Computed values

## orthorhombic manganese oxide MnO₂ (Pnnm, no. 58)
DFT-PBEsol results
a: 4.330 Å
length of lattice vector b: 4.417 Å
c: 2.832 Å
volumetric mass density: 5.331 g/cm3
average nearest-neighbor distance: 1.867 Å
experimental value: MnO2 (tetragonal, P42/mnm): density 5.08 g/cm³ (298 K)

## tetragonal hafnium tin sulfide HfSn₃S₈ (P-4m2, no. 115), at a pressure of 1.5 GPa
r2SCAN+D3(BJ) results
a: 4.234 Å
c: 14.56 Å
volumetric mass density: 5.032 g/cm3
average nearest-neighbor distance: 2.462 Å
minimum distance from Hf to its nearest neighbors: 2.423 Å
longest Hf bond length in the first coordination shell: 2.423 Å

## CrSiTe₃, freestanding sheet
DFT-PBEsol results
a: 6.722 Å
average nearest-neighbor distance: 2.519 Å
thickness d from the bottommost to the topmost atom: 3.406 Å

## orthorhombic GeSc₂Se₂Te₂ (Imm2, no. 44), under biaxial strain of -2% in the (001) plane
DFT (LDA) results
a: 5.426 Å
length of lattice vector b: 5.519 Å
c: 11.07 Å
volumetric mass density: 5.768 g/cm3
average nearest-neighbor distance: 2.661 Å
minimum distance from Te to its nearest neighbors: 2.719 Å

## trigonal Ti₃CN₂ (P-3m1, no. 164), under biaxial strain of -0.8% in the (0001) plane
DFT-PBE results
a: 3.001 Å
c: 7.445 Å
volumetric mass density: 5.251 g/cm3
average nearest-neighbor distance: 2.120 Å
minimum distance from Ti to its nearest neighbors: 2.116 Å
longest Ti bond length in the first coordination shell: 2.153 Å

## CuPt-ordered GaAlAs₂, +2.4% uniaxial strain parallel to [0001]
DFT-PBEsol results
a: 4.004 Å
c: 20.17 Å
volumetric mass density: 4.386 g/cm3
average nearest-neighbor distance: 2.468 Å
minimum distance from Ga to its nearest neighbors: 2.471 Å
longest Ga bond length in the first coordination shell: 2.499 Å

## tetragonal yttrium cobalt boride YCo₄B₄ (P4₂/nmc, no. 137)
DFT-PBE results
a: 5.004 Å
c: 6.974 Å
experimental value: a = 5.028, c = 7.015 Å (298 K)

## layered LiCoO₂ (R-3m, no. 166)
DFT-PBEsol results
a: 2.815 Å
c: 13.80 Å
volumetric mass density: 5.149 g/cm3
average nearest-neighbor distance: 1.951 Å
minimum distance from Co to its nearest neighbors: 1.908 Å
longest Co bond length in the first coordination shell: 1.908 Å
experimental value: a = 2.817, c = 14.045 Å (layered rhombohedral), density 5.1 g/cm³ (layered, theoretical density)